Crystal; Space group; Case; Theory; Result
LuLaO3; R-3c, no. 167; under 16 GPa; MACE-MPA-0 (machine-learned potential); mean atomic volume 13.4 Å³/atom
CdS; P6_3/mmc, no. 194; -; AM05; energy relative to wurtzite 162.9 meV per atom